Computed values

scalar-relativistic r2SCAN gives a pair of neutral Rb and Xe atoms in vacuum (collision: head-on, energy: CM frame, electronic state: lowest found) (remark: not checked against measurements) a distance of closest approach at 1 eV of 2.826 Å, a distance of closest approach at 3 eV of 2.469 Å, a distance of closest approach at 10 eV of 2.066 Å, a distance of closest approach at 30 eV of 1.689 Å, a distance of closest approach at 100 eV of 1.286 Å and a distance of closest approach at 300 eV of 0.970 Å.

r2SCAN meta-GGA predicts that a Zn atom (bonded to 4 O; 3.43 Å from the defect) at interstitial H (charge -1; as H on metal; nearest metals Ga at 1.5 Å, Zn at 2.7 Å, Ga at 2.8 Å, Ga at 3.0 Å and In at 3.0 Å) in amorphous InGaZnO4 with a low mass density of 5.24 g cm⁻³ (remark: such values missed their lab check; a learned potential made the glass; usually not the lowest form at this charge) has a nuclear quadrupole coupling constant C_Q of ⁶⁷Zn of -24.6 MHz and a ηQ of 0.89.

HSE06 ΔSCF on r2SCAN+rVV10 geometries predicts that an F atom (in F6Mo; bonded to Mo; one of 2 alike) of reacted MoF6 (turned into F6MoO (with O from the slab, on Al)) on amorphous Al2O3 with a surface fluorine density of 7.2 nm⁻² (areal coverage of 0.90 per square nanometer) (remark: not checked against measurements; one small patch, and a learned potential made the glass; the surface is metastable, as it has a lower form; other products may be lower; less sure, as electrons probably drifted into a level that the hole pulls down) has a ΔBE(F 1s) vs. F bonded to Mo in MoF6(g) of -1.06 eV.

transition-state theory on HSE06-D3(BJ)//r2SCAN+rVV10 with a CCSD(T) cluster correction gives the etch step (*NH)(*O)2SiF + H2O(g) → (*NH)(*O)SiF(OH) + *OH (H2O breaking the Si-O back bond; NH in place of one of the site's O neighbours) on OH-terminated SiO2(101) (α-cristobalite, single silanols, 4.9 OH nm⁻²) (lateral cell size: 1.63 nm²) (remark: r2SCAN+rVV10 missed its lab check on barriers; a higher saddle may lie on the way) a log base 10 of the number of barrier crossings per second per open site from the gas at 25 °C and 1 Torr of -21.1, a log base 10 of the number of barrier crossings per second per open site from the gas at 250 °C and 1 Torr of -11.3, a log base 10 of the number of barrier crossings per second per open site from the gas at 600 °C and 1 Torr of -6.0, a log10 of the rate constant in s⁻¹ for reaction from the adsorbed state at 25 °C of -20.5, a log10 of the rate constant in s⁻¹ for reaction from the adsorbed state at 250 °C of -6.7 and a log10 of the rate constant in s⁻¹ for reaction from the adsorbed state at 600 °C of 0.6.